Simulation summary

crystal	space group	case	functional	remark	result	experiment
AlB2-type MnB2	P6/mmm	-	r2SCAN+SOC	not the ground state	magnetic moment per atom 0.98 μB per atom	saturation moment per atom 0.0833 μB (AlB2 type, bulk magnetic measurements)
KRhSe2	R-3m	[0001] axis strained uniaxially by -1%	PBEsol	-	orientationally averaged effective hole mass (harmonic average) 1.124 mₑ; elastic strain energy 0.410 meV atom⁻¹; applied uniaxial stress (σ > 0 for tension) -0.523 GPa	-
Bi2O7Sr2	C2/m	lattice parameters set to Ba2Bi2O7 values	PBEsol	-	strong-absorption onset (α = 10 μm⁻¹) 1.469 eV; reflectance R at λ = 589 nm 16.76 %; refractive index at a wavelength of 589 nm 1.928; optical constant k at λ = 589 nm 0.832; refractive index at a wavelength of 193 nm 1.967; optical constant k at λ = 193 nm 0.717	-
MnCu3Zn4	P4/mmm	+1.5% biaxial strain in the (100) plane	r2SCAN	-	calculated energy gap 0.00 eV	-
Mg3Pb3Se2Te4	P3m1	-	TASK	doubtful	electron band mass 0.69 mₑ	-
Pd3Al	Pm-3m	-	r2SCAN	-	bulk modulus 184 GPa	-
Ti4Pd4Cu4Ga2AlIn	I-42m	-	SOGGA11	-	cell volume per atom 15.4 Å³/atom	-
CoRu3Si5W	P4mm	+2.4% biaxial strain in (001), no Poisson relaxation	PBEsol	-	near-Fermi-level density of states (DOS, window half-width ≈ 0.2 eV) 0.492 states/eV per atom; elastic strain energy 24.61 meV atom⁻¹; mean in-plane stress σ_∥ (positive = tensile) 12.71 GPa	-
BaSrTi2O6	Pmm2	-	HLE16	-	calculated energy gap 2.15 eV	Ba0.5Sr0.5TiO3 (alloy, Pm-3m): optical gap 3.05 eV (film, spin-coated at 5500 rpm on Si(100), annealed 850 C, reflectance Tauc plot)
Au3GaMn	P2_1/m	ferromagnetic (010) sheets with alternating magnetization	TASK	-	magnetic moment per atom 0.00 μB per atom	-
WAs	Pnma	-	HSE06	-	calculated energy gap 0.00 eV	-
Br6CaGe	Fm-3m	-	HSE06	-	calculated energy gap 0.97 eV	-
MnPtPdNi5	P4/mmm	-	rSCAN	-	near-Fermi-level density of states (DOS, window half-width ≈ 0.2 eV) 0.970 states/eV per atom; spin polarisation near the Fermi level -63.64 %; maximum spin magnetic moment on a single atom 3.723 μ_B	-
AuBrI3Sc	P1	-	rVV10	-	cell volume per atom 38.4 Å³/atom	-
Ga5LaPt	P4/mmm	-	PBEsol	-	enthalpy of formation -0.60 eV atom⁻¹	-
C54 TiSi2	Fddd	+0.75% shear strain between [100] and [001]	BLYP	-	near-Fermi-level density of states (DOS, window half-width ≈ 0.2 eV) 0.394 states/eV per atom; elastic strain energy 0.247 meV atom⁻¹; stress in shear 0.686 GPa	-